compound; case; theory; remark; log10(equilibrium coverage) of the molecularly adsorbed species at 250 °C, as a fraction of sites and with reactions neglected
non-crystalline Si3N4 with 4.3 surface NH2 and 4.3 surface NH per square nanometer; "tetrakis(tert-butoxo)hafnium adsorbed on a full inhibitor layer of acetic acid (bound by AcOH + NH2* → C2H3O2* + NH3; 4.3 per nm²), less one molecule per cell,, 1.16 nm² cell, gas at 10 Pa"; transition-state theory on rev-vdW-DF2//r2SCAN+rVV10; "not checked against measurements; crowded by its periodic images; one patch of a glass that a learned potential made; the slab has a lower form; with estimated vibrations"; -11.4
SiOCH model surface of methylated a-SiO2 (2.8 Si-CH3/nm², 1.4 OH/nm²); "NH3 adsorbed on a full inhibitor layer of (dimethylamino)trimethylsilane (bound by SiMe3(NMe2) + H* → SiC3H9* + C2H7N; 0.7 per nm²), 1.45 nm² cell, gas at 10 Pa"; transition-state theory on optB88-vdW//r2SCAN+rVV10; "r2SCAN+rVV10 missed its lab check on layers' densities and losses; one patch of a glass that a learned potential made; the slab may have a lower form"; -6.2
bare Ru(0001); "RuO4 adsorbed on a full inhibitor layer of 1,3-dimethylimidazol-2-ylidene (bound by IMe → C5H7N2* + ½ H2; 3.8 per nm²), less one molecule per cell,, 1.57 nm² cell, gas at 10 Pa"; transition-state theory on rev-vdW-DF2//r2SCAN+rVV10; "not checked against measurements; with estimated vibrations"; 0.0